First-principles data

zirconium niobium silicide ZrNbSi (Pnma), (1 0 1) facet
functional: r²SCAN
surface energy: 2.22 J m-2

Na3AgSn2(OH)2F10 (P1), (001) surface
functional: r²SCAN
surface energy: 0.29 J m-2

sodium cadmium oxide Na4CdO3 (Imm2), (0 1 0) facet
functional: r2SCAN+rVV10
surface energy: 0.69 J m-2

intermetallic Co5Ga8 (P4/mmm), (2 2 1) facet
functional: r²SCAN
surface energy: 1.50 J m-2